First-principles data

crystal	symmetry	system	theory	remark	surface energy per unit area [J m⁻²]	lab value
orthorhombic PdGe	-	(100) surface, thickness t = 5.9 Å	PBE	-	1.2	-
Cs2SnI6	Fm-3m	(111) surface, 20.9 Å film	revPBE+D3(BJ)	-	0.2	-
MnP-type CrAs	-	(100) surface, thickness t = 8.4 Å	r2SCAN	doubtful: it includes the strain energy of another functional's geometry	1.4	-
Cd2SSe	R3m	(11-20) surface, thickness t = 8.6 Å	PET-MAD-S 1.6 (machine-learned potential)	-	0.4	-
zinc-blende CdO	-	(110) surface, thickness t = 5.4 Å	rSCAN	doubtful: it includes the strain energy of another functional's geometry	0.9	CdO (Fm-3m): mean surface energy = 0.5 J/m² (rough surface enthalpy from heat of dissolution of powder, heat of solution calorimetry)
Ca2MgPtPd	Imm2	(100) surface, thickness t = 8.7 Å	PBE	-	0.9	-
Zr2SiGe	Pmn2_1	(100) surface, thickness t = 9.6 Å	PET-MAD-S 1.6 (machine-learned potential)	-	1.8	-
CuPt-ordered In2AsSb	-	(11-20) surface, thickness t = 6.7 Å	PBEsol	-	0.5	-